parsonsite (Pb₂UO₁₀P₂)
functional: r2SCAN
square root of the per-axis mean-square displacement (MSD) of Pb at 0 K: 0.038 Å
square root of the per-axis mean-square displacement (MSD) of U at 0 K: 0.030 Å
square root of the per-axis mean-square displacement (MSD) of P at 0 K: 0.042 Å
square root of the per-axis mean-square displacement (MSD) of O at 0 K: 0.064 Å

SrSbF₇ (P1̄)
functional: r2SCAN
square root of the per-axis mean-square displacement (MSD) of Sr at 0 K: 0.043 Å
square root of the per-axis mean-square displacement (MSD) of Sb at 0 K: 0.037 Å
square root of the per-axis mean-square displacement (MSD) of F at 0 K: 0.070 Å

epsilon-NiIn (P6/mmm)
functional: r2SCAN
square root of the per-axis mean-square displacement (MSD) of Ni at 0 K: 0.042 Å
square root of the per-axis mean-square displacement (MSD) of In at 0 K: 0.038 Å

Ca₄SiP₄ (P4₂/nmc)
functional: r2SCAN
square root of the per-axis mean-square displacement (MSD) of Ca at 0 K: 0.053 Å
square root of the per-axis mean-square displacement (MSD) of Si at 0 K: 0.048 Å
square root of the per-axis mean-square displacement (MSD) of P at 0 K: 0.053 Å

GeSiS3 (P21/c)
functional: r2SCAN+rVV10
square root of the per-axis mean-square displacement (MSD) of Ge at 0 K: 0.052 Å
square root of the per-axis mean-square displacement (MSD) of Si at 0 K: 0.050 Å
square root of the per-axis mean-square displacement (MSD) of S at 0 K: 0.056 Å

CdIn2S4 (Fd-3m)
functional: r2SCAN
square root of the per-axis mean-square displacement (MSD) of Cd at 0 K: 0.043 Å
square root of the per-axis mean-square displacement (MSD) of In at 0 K: 0.041 Å
square root of the per-axis mean-square displacement (MSD) of S at 0 K: 0.051 Å

BaCu2SnS4 (P3121)
functional: r2SCAN
square root of the per-axis mean-square displacement (MSD) of Ba at 0 K: 0.041 Å
square root of the per-axis mean-square displacement (MSD) of Cu at 0 K: 0.054 Å
square root of the per-axis mean-square displacement (MSD) of Sn at 0 K: 0.038 Å
square root of the per-axis mean-square displacement (MSD) of S at 0 K: 0.053 Å

Ti₂Mg₃O₇ (Cmc2₁)
functional: r2SCAN
square root of the per-axis mean-square displacement (MSD) of Mg at 0 K: 0.053 Å
square root of the per-axis mean-square displacement (MSD) of Ti at 0 K: 0.039 Å
square root of the per-axis mean-square displacement (MSD) of O at 0 K: 0.055 Å